DFT-LDA predicts that a (110) superlattice of perovskite SrTiO3 and SrZrO3 (1 and 3 cation planes in turn, stress-free) (remark: not checked against measurements) has an excess energy over a mechanical mixture of 0.25 perovskite SrTiO3 and 0.75 perovskite SrZrO3 of 62.6 meV per formula unit.